GaAs (I4/mmm), (001) surface / DFT-r2SCAN / surface energy: 0.10 J/m2; vs expt.: GaAs (F-43m): surface energy = 0.76 J/m² (single crystal, (110) face, double cantilever beam)
Bi₃SbTe₂ (11-1) surface (C2/c) / r²SCAN+rVV10 / surface energy: 0.30 J/m2